DFT results

formula & symmetry & system & theory & density of states at the Fermi energy [states/eV per atom] \\
\hline
orthorhombic CuCoV(010) surface & Imm2, #44 & slab thickness = 10.5 Å & DFT (PBE) & 1.095 \\
B31 NiSi(100) surface & - & slab thickness = 7.6 Å & DFT (PBEsol) & 0.571 \\
cubic Ag(110) surface & Fm$\bar{3}$m, #225 & slab thickness = 10.0 Å & rev-vdW-DF2 & 0.247 \\